Calculated properties

LaB2C (R-3m), neutral B-on-C antisite defect, 48-atom simulation cell, with respect to the elemental phases
functional: PBEsol
E_f: 0.84 eV

RhAsTe (P213)
functional: HSEsol
theoretical bandgap: 1.01 eV

Ti2PbSnO6 (I4mm)
functional: TASK
remark: doubtful
electron effective mass m*: 1.15 mₑ

La6CN2 (P-1)
functional: r2SCAN
remark: doubtful: it includes the strain energy of another functional's geometry
enthalpy of formation: -0.78 eV per atom

Ti2AlC MAX phase (P63/mmc), S substituting for C, 1 in 8
functional: r2SCAN
lattice constant a: 3.085 Å
length of lattice vector c: 13.73 Å
mean distance between the dopant and its 6 nearest neighbours: 2.265 Å
change in average atomic volume: 2.047 %

TiNiAl2 (Cmcm), (001) surface, 12.5 Å film
functional: r2SCAN+rVV10
E_vac − EF: 4.11 eV

PtTa (Pmma), (110) facet, 8.7 Å slab
functional: HSE06
remark: doubtful: it includes the strain energy of another functional's geometry
γ_surf: 2.88 J m-2

In2Ti5Sb (I4/mmm), (100) facet, 10.4 Å slab
functional: HSE06
E_vac − EF: 4.16 eV

B2 FeCo, Cd dopant on a Fe site, site fraction 1/16
functional: r2SCAN
lattice constant a: 2.855 Å
mean distance between the dopant and its 8 nearest neighbours: 2.570 Å
change in average atomic volume: 1.755 %

CrRbF6 (R-3), (11-20) facet, 3.8 Å slab
functional: PBEsol
mean nearest-neighbour distance: 1.902 Å
film thickness measured between the outermost atomic centers: 2.487 Å
minimum nearest-neighbour distance: 1.761 Å

Sn2Ag4La3Ge2 (C2/m), (110) facet, 6.5 Å slab
functional: HSEsol
theoretical bandgap: 0.00 eV

Ti2Zr3Sb3 (P63/mcm), W dopant on a Ti site, site fraction 1/8
functional: r2SCAN+rVV10
substitutional energy: 2.15 eV

ZrIr2Zn (Fm-3m), Pd substituting for Ir, 1 in 16
functional: r2SCAN
substitutional energy: 0.20 eV

SnCdGe2O7 (Imma), neutral O-site vacancy (site 1 of 4), 44-atom simulation cell, with respect to the elemental phases
functional: PBEsol
E_f: 3.34 eV

MgCd2Te3 (P21), neutral Te vacancy (site 3 of 3), 24-atom cell, from the pure elements
functional: MACE-MPA-0 (machine-learned potential)
E_f: 2.86 eV

D019 Fe3Ge (P63/mmc), (10-10) surface, 13.1 Å film
functional: HSE06
magnetic moment per atom: 2.06 μ_B/atom